[DFT-PBEsol] polar o-ZrO₂ co-doped on the cation sublattice with Ca (3.12%) and Ta (6.25%), zero stress, single Zr₂₉Ta₂CaO₆₄ SQS, homogeneous polarization switching via the tetragonal phase (remark: not checked against measurements): polarization reversal barrier = 40.8 meV per formula unit, reaction energy of polarization switching, E_final − E_initial, without dopant rearrangement = -3.0 meV per formula unit, switched charge density along c divided by two (P_s) = 54.5 μC cm⁻²
[HSE06 on r2SCAN+rVV10 geometries] wurtzite Al0.67Sc0.33N with Ga on 16.7% of the cation sites, (0001) film at +3% biaxial strain, one quasi-random Al24Sc16Ga8N48 cell, lowest unconstrained path found for polarization reversal in 48 formula units (remark: not checked against measurements): polarization reversal barrier = 49.7 meV per formula unit
[DFT-r2SCAN] Cr-doped wurtzite AlN with Cr on 8.33% of cation sites, zero pressure, single Al₄₄Cr₄N₄₈ SQS realization, uniform (no nucleation or domain walls) switching through the layered hexagonal structure (remark: not checked against measurements; an electronic state is unsure): polarization reversal barrier = 169.5 meV per formula unit, reaction energy of polarization switching, E_final − E_initial, without dopant rearrangement = -0.1 meV per formula unit, switched charge density along c divided by two (P_s) = 130.2 μC cm⁻²
[DFT (LDA)] Sc,F-codoped polar orthorhombic HfO₂ (Pca2₁) with Sc on 3.12% of cation sites and F on 1.56% of anion sites, σ = 0, one Hf₃₁ScO₆₃F SQS supercell, coherent polarization reversal with polar/spacer layer exchange (remark: not checked against measurements; another path to the same state is lower): polarization reversal barrier = 138.8 meV per formula unit
[DFT-PBEsol] polar Pca2₁ phase of ZrO₂ with 6.25 cat.% Mg and compensating vacancies on 3.12% of O sites, σ = 0, one Zr₃₀Mg₂O₆₂ SQS supercell, coherent polarization reversal with polar/spacer layer exchange (remark: not checked against measurements): polarization reversal barrier = 29.2 meV per formula unit, reaction energy of polarization switching, E_final − E_initial, without dopant rearrangement = 25.6 meV per formula unit, switched charge density along c divided by two (P_s) = 43.7 μC cm⁻²
[HSE06 on r2SCAN+rVV10 geometries] Hf₀.₅Zr₀.₅O₂ (polar orthorhombic, Pca2_1) co-doped with Al on 6.25% and Y on 6.25% of cation sites, with charge-compensating vacancies on 3.12% of the O sublattice, stress-free, single Hf₁₄Zr₁₄Al₂Y₂O₆₂ special quasirandom structure, collective polarization reversal through the Pbcm intermediate with oxygen crossing the cation planes (remark: not checked against measurements): polarization reversal barrier = 176.1 meV per formula unit
[HSE06 on r2SCAN+rVV10 geometries] polar Pca2₁ phase of Hf₀.₅Zr₀.₅O₂ with 6.25 cat.% Sm and compensating vacancies on 1.56% of O sites, zero stress, one Hf₁₅Zr₁₅Sm₂O₆₃ SQS supercell, best unconstrained minimum-energy path found for switching 32 f.u. (remark: not checked against measurements): polarization reversal barrier = 38.9 meV per formula unit
[DFT-PBEsol] polar orthorhombic (Pca21) ZrO2, (111) film at +2% biaxial strain, lowest unconstrained path found for polarization reversal in 32 formula units (remark: not checked against measurements): polarization reversal barrier = 25.5 meV per formula unit
[DFT (LDA)] Hf₀.₅Zr₀.₅O₂ (polar orthorhombic, Pca2_1) co-doped with Gd on 12.5% and Ti on 6.25% of cation sites, with charge-compensating vacancies on 3.12% of the O sublattice, stress-free, single Hf₁₃Zr₁₃Gd₄Ti₂O₆₂ special quasirandom structure, collective polarization reversal through the Pbcm intermediate with oxygen crossing the cation planes (remark: not checked against measurements; the polar phase is strongly distorted): polarization reversal barrier = 147.7 meV per formula unit, reaction energy of polarization switching, E_final − E_initial, without dopant rearrangement = 44.6 meV per formula unit, switched charge density along c divided by two (P_s) = 70.6 μC cm⁻²
[DFT-r2SCAN] Er-doped wurtzite AlN with Er on 8.33% of cation sites, zero pressure, single Al₄₄Er₄N₄₈ SQS realization, uniform (no nucleation or domain walls) switching through the layered hexagonal structure (remark: not checked against measurements): polarization reversal barrier = 224.4 meV per formula unit, reaction energy of polarization switching, E_final − E_initial, without dopant rearrangement = 0.5 meV per formula unit, switched charge density along c divided by two (P_s) = 127.3 μC cm⁻²
[HSE06 on r2SCAN+rVV10 geometries] Hf₀.₅Zr₀.₅O₂ (polar orthorhombic, Pca2_1) co-doped with Gd on 6.25% and Ce on 3.12% of cation sites, with charge-compensating vacancies on 1.56% of the O sublattice, zero stress, single Zr₁₅Hf₁₄Gd₂CeO₆₃ SQS, homogeneous polarization switching via the tetragonal phase (remark: not checked against measurements): polarization reversal barrier = 43.5 meV per formula unit
[r2SCAN+rVV10] wurtzite GaN alloyed with Be at 8.33% of the metal sites and O at 8.33% of the non-metal sites, zero stress, one Ga₄₄Be₄N₄₄O₄ SQS supercell, best unconstrained minimum-energy path found for switching 48 f.u. (remark: not checked against measurements): polarization reversal barrier = 114.7 meV per formula unit
[DFT-PBEsol] polar orthorhombic (Pca21) ZrO2 with Y on 6.25% of the cation sites, Ti on 3.12% of the cation sites and compensating vacancies on 1.56% of the O sites, stress-free, one quasi-random Zr29Y2TiO63 cell, lowest unconstrained path found for polarization reversal in 32 formula units (remark: not checked against measurements): polarization reversal barrier = 16.1 meV per formula unit
[HSE06 on r2SCAN+rVV10 geometries] P6_3mc GaN, (0001) epitaxial film, +1% biaxial strain, polarization reversal of 48 formula units along the lowest path found without constraints (remark: not checked against measurements): polarization reversal barrier = 113.6 meV per formula unit
[r2SCAN+rVV10] Pca21-phase ZrO₂ containing Ce on 12.5% of the cation sites, the dopants grouped on adjacent sites, Zr₂₈Ce₄O₆₄ cell at zero stress, coherent polarization reversal in which polar layers become spacers and vice versa (remark: not checked against measurements): polarization reversal barrier = 21.7 meV per formula unit, reaction energy of polarization switching, E_final − E_initial, without dopant rearrangement = 7.9 meV per formula unit, switched charge density along c divided by two (P_s) = 45.9 μC cm⁻²
[DFT-PBEsol] polar Pca2₁ phase of HfO₂ with 3.12 cat.% Ni and compensating vacancies on 1.56% of O sites, zero stress, one Hf₃₁NiO₆₃ SQS supercell, best unconstrained minimum-energy path found for switching 32 f.u. (remark: not checked against measurements): polarization reversal barrier = 57.4 meV per formula unit
[DFT (LDA)] polar orthorhombic (Pca21) HfO2 with Be on 6.25% of the cation sites and compensating vacancies on 3.12% of the O sites, stress-free, one quasi-random Hf30Be2O62 cell, uniform polarization reversal with oxygen crossing the cation planes, through Pbcm (remark: not checked against measurements): polarization reversal barrier = 154.1 meV per formula unit, reaction energy of polarization switching, E_final − E_initial, without dopant rearrangement = 31.0 meV per formula unit, switched charge density along c divided by two (P_s) = 69.3 μC cm⁻²
[HSE06 on r2SCAN+rVV10 geometries] orthorhombic Pca21 ZrO₂ in which Y atoms clustered next to one another take 12.5% of the metal sites and 3.12% of the O atoms are removed to balance the charge, Zr₂₈Y₄O₆₂ cell at zero stress, most favorable ferroelectric switching path found without constraints in 32 formula units (remark: not checked against measurements; the polar phase is strongly distorted): polarization reversal barrier = 51.8 meV per formula unit
[DFT-PBEsol] polar Pca2₁ phase of Hf₀.₅Zr₀.₅O₂ with 6.25 cat.% Y and compensating vacancies on 1.56% of O sites, (001)-oriented film at -3% epitaxial strain, biaxial, one Hf₁₅Zr₁₅Y₂O₆₃ special quasirandom structure, uniform switching through the t-phase (remark: not checked against measurements): polarization reversal barrier = 43.2 meV per formula unit, reaction energy of polarization switching, E_final − E_initial, without dopant rearrangement = 18.1 meV per formula unit, switched charge density along c divided by two (P_s) = 57.2 μC cm⁻²
[DFT-r2SCAN] polar orthorhombic (Pca21) ZrO2 with Ga on 3.12% of the cation sites and Ta on 3.12% of the cation sites, stress-free, one quasi-random Zr30GaTaO64 cell, uniform polarization reversal through the tetragonal structure (remark: not checked against measurements): polarization reversal barrier = 28.4 meV per formula unit, reaction energy of polarization switching, E_final − E_initial, without dopant rearrangement = 0.3 meV per formula unit, switched charge density along c divided by two (P_s) = 48.8 μC cm⁻²
[DFT-r2SCAN] polar orthorhombic (Pca21) ZrO2 with Lu on 12.5% of the cation sites and Nb on 12.5% of the cation sites, stress-free, one quasi-random Zr24Lu4Nb4O64 cell, uniform polarization reversal with oxygen crossing the cation planes, through Pbcm (remark: not checked against measurements): polarization reversal barrier = 133.9 meV per formula unit, reaction energy of polarization switching, E_final − E_initial, without dopant rearrangement = 0.1 meV per formula unit, switched charge density along c divided by two (P_s) = 68.2 μC cm⁻²
[DFT-r2SCAN] polar Pca2₁ phase of ZrO₂ with 6.25 cat.% Y and compensating vacancies on 1.56% of O sites, (001) film, 0% biaxial strain, Zr₃₀Y₂O₆₃ SQS cell, homogeneous polarization switching with polar and spacer layers interchanged (remark: not checked against measurements): polarization reversal barrier = 32.7 meV per formula unit, reaction energy of polarization switching, E_final − E_initial, without dopant rearrangement = 15.9 meV per formula unit, switched charge density along c divided by two (P_s) = 45.6 μC cm⁻²
[DFT-PBEsol] ZrO₂ (polar orthorhombic, Pca2_1) co-doped with La on 3.12% and Al on 3.12% of cation sites, with charge-compensating vacancies on 1.56% of the O sublattice, zero stress, single Zr₃₀LaAlO₆₃ SQS, homogeneous polarization switching via the tetragonal phase (remark: not checked against measurements): polarization reversal barrier = 24.0 meV per formula unit, reaction energy of polarization switching, E_final − E_initial, without dopant rearrangement = 15.3 meV per formula unit, switched charge density along c divided by two (P_s) = 47.9 μC cm⁻²
[DFT-r2SCAN] ZrO₂ (polar orthorhombic, Pca2_1) co-doped with Gd on 6.25% and Si on 3.12% of cation sites, with charge-compensating vacancies on 1.56% of the O sublattice, zero stress, single Zr₂₉Gd₂SiO₆₃ SQS, homogeneous polarization switching via the tetragonal phase (remark: not checked against measurements): polarization reversal barrier = 37.4 meV per formula unit, reaction energy of polarization switching, E_final − E_initial, without dopant rearrangement = 35.8 meV per formula unit, switched charge density along c divided by two (P_s) = 40.1 μC cm⁻²